formula; case; theory; remark; stable charge state at the VBM of amorphous InGaZnO4 [e]
O-site C with added F close to the a-Al2O3/a-InGaZnO4 interface; within non-crystalline InGaZnO4, 6.3 Å from interface no. 2; r2SCAN meta-GGA; "one site in one model; shallow levels aren't counted; includes a wider rearrangement of the stack; its depth differs with its charge"; 5